Simulation summary

Q: What does r²SCAN+rVV10 give for C18H18O (space group P21)?
A: The E$_f$ is -0.07 eV per atom.

Task: estimate the r2SCAN result for ThFe$_5$P$_3$ (space group No. 62).
Answer: E$_f$ -0.56 eV per atom

Task: estimate the r2SCAN result for IrCu2 (space group C2/m).
Answer: E$_f$ 0.05 eV per atom

Q: What does r2SCAN give for Sr2MgNiIn6 (space group P-3m1)?
A: The E$_f$ is -0.37 eV per atom.

Task: estimate the r²SCAN+rVV10 result for K$_2$PmErTe$_4$ (space group No. 10).
Answer: E$_f$ -1.65 eV per atom

Q: What does r2SCAN give for Fe2Rh5Zn (space group I4/mmm)?
A: The E$_f$ is -0.15 eV per atom.

Q: What does r²SCAN+U+rVV10 give for Pb$_2$MnO$_2$Cl$_2$ (space group No. 12)?
A: The E$_f$ is -1.58 eV per atom.

Q: What does r2SCAN give for Sr$_3$CrN$_3$ (space group No. 63)?
A: The E$_f$ is -0.92 eV per atom.

Q: What does r²SCAN+rVV10 give for Rb2MgPo2 (space group Ibam)?
A: The E$_f$ is -1.05 eV per atom.

Task: estimate the r2SCAN result for Zr$_4$Co$_7$Ga$_6$ (space group No. 229).
Answer: E$_f$ -0.39 eV per atom

Q: What does r²SCAN+rVV10 give for Sr(OH)Cl·2H$_2$O (space group No. 129)?
A: The E$_f$ is -1.61 eV per atom.

Q: What does r2SCAN give for Ti5AgZn4 (space group P4/mmm)?
A: The E$_f$ is -0.20 eV per atom.

Task: estimate the r2SCAN result for Mg$_2$Pd$_5$P$_2$ (space group No. 123).
Answer: E$_f$ -0.68 eV per atom

Q: What does r2SCAN give for TiNb2V2B6 (space group Cmmm)?
A: The E$_f$ is -0.90 eV per atom.

Task: estimate the r²SCAN+U result for BaMn6O12 (space group C2/m).
Answer: E$_f$ -2.12 eV per atom

Task: estimate the r2SCAN result for Ti4NbS8 (space group R-3m).
Answer: E$_f$ -1.50 eV per atom

Q: What does r2SCAN give for Co2RhIr2 (space group P-3m1)?
A: The E$_f$ is 0.03 eV per atom.

Q: What does r²SCAN+rVV10 give for Rb$_2$Tb$_2$PuS$_6$ (space group No. 12)?
A: The E$_f$ is -2.06 eV per atom.

Task: estimate the r2SCAN result for LiAc$_4$AuO$_8$ (space group No. 65).
Answer: E$_f$ -2.93 eV per atom

Q: What does r2SCAN give for YMg$_2$Au$_4$Al (space group No. 166)?
A: The E$_f$ is -0.65 eV per atom.

Task: estimate the r²SCAN+U result for RbBaPuO$_4$ (space group No. 107).
Answer: E$_f$ -2.87 eV per atom

Task: estimate the r2SCAN result for BaCd(SO$_4$)$_2$ (space group No. 12).
Answer: E$_f$ -1.97 eV per atom

Task: estimate the r²SCAN+rVV10 result for KNbOBr$_2$Cl$_2$ (space group No. 5).
Answer: E$_f$ -1.91 eV per atom

Task: estimate the r2SCAN result for Cs$_3$PmV$_2$O$_8$ (space group No. 164).
Answer: E$_f$ -2.77 eV per atom

Task: estimate the r²SCAN+U result for MgV$_2$(PO$_4$)$_2$ (space group No. 15).
Answer: E$_f$ -2.56 eV per atom

Q: What does r²SCAN+rVV10 give for MnHf$_8$Te$_6$ (space group No. 59)?
A: The E$_f$ is -0.69 eV per atom.

Task: estimate the r2SCAN result for HfCo2Al5 (space group I4/mmm).
Answer: E$_f$ -0.48 eV per atom

Task: estimate the r2SCAN result for Zr$_2$Ta$_4$Sn$_3$C$_3$ (space group No. 15).
Answer: E$_f$ -0.56 eV per atom

Q: What does r2SCAN give for Sc7C2Sb3 (space group Cmmm)?
A: The E$_f$ is -0.90 eV per atom.

Task: estimate the r2SCAN result for Cs2Cu2F7 (space group C2/m).
Answer: E$_f$ -2.23 eV per atom

Q: What does r2SCAN give for ordered CsMg$_{0.5}$Zn$_{1.5}$F$_6$ (space group No. 166)?
A: The E$_f$ is -2.67 eV per atom.

Task: estimate the r2SCAN result for Tm$_{15}$S$_{22}$ (space group No. 12).
Answer: E$_f$ -2.39 eV per atom